DFT results

We ran PET-OMat-S (machine-learned potential) on InGaAsSb in Pmm2 (remark: without LO-TO splitting) and found that its highest-frequency Γ mode without LO–TO splitting is 210 1/cm.